monoclinic HfO$_{2}$ (P2$_{1}$/c, #14), H-N pair (H$_{\mathrm{i}}$–N$_{\mathrm{O}}$) by HSE06 -> binding energy (positive if they attract) (Fermi level at mid-gap) 0.93 eV, binding energy (positive if they attract) (Fermi level at the conduction band's bottom) -0.11 eV, binding energy (positive if they attract) (between neutral defects) 4.79 eV
α-Al2O3 (R-3c), C on Al's site next to Ga on Al's site by PBE0 (remark: C_Al–Ga_Al(-4) has rearranged away from the named sites; the host may rearrange around C_Al–Ga_Al(-4); C_Al–Ga_Al(-4) may not be converged; the host may rearrange around C_Al(-3)) -> binding energy (positive if they attract) (C_Al(-3) + Ga_Al(-1) → C_Al–Ga_Al(-4)) 2.31 eV
monoclinic O$_{2}$Zr (P2$_{1}$/c, #14), Sc-Al pair (Sc$_{\mathrm{Zr}}$–Al$_{\mathrm{Zr}}$) by HSE06 -> binding energy (positive if they attract) (Al_Zr(-1) + Sc_Zr(-1) → Al_Zr–Sc_Zr(-2)) -0.08 eV
HfO$_{4}$Zr (Pc, #7), Y-Al pair (Y$_{\mathrm{Zr}}$–Al$_{\mathrm{Zr}}$), an ordered alloy by r2SCAN -> binding energy (positive if they attract) (Al_Zr(0) + Y_Zr(0) → Al_Zr–Y_Zr(0)) 0.76 eV, binding energy (positive if they attract) (Al_Zr(-1) + Y_Zr(-1) → Al_Zr–Y_Zr(-2)) -0.03 eV
wurtzite GaN (P63mc), S on N's site next to Sc on Ga's site by r2SCAN -> binding energy (positive if they attract) (S_N(+1) + Sc_Ga(0) → S_N–Sc_Ga(+1)) 0.04 eV
α-quartz O$_{2}$Si (P3$_{2}$21, #154), B-Al pair (B$_{\mathrm{Si}}$–Al$_{\mathrm{Si}}$) by HSE06 -> binding energy (positive if they attract) (Al_Si(-1) + B_Si(0) → Al_Si–B_Si(-1)) 0.62 eV, binding energy (positive if they attract) (Al_Si(-1) + B_Si(-1) → Al_Si–B_Si(-2)) -1.12 eV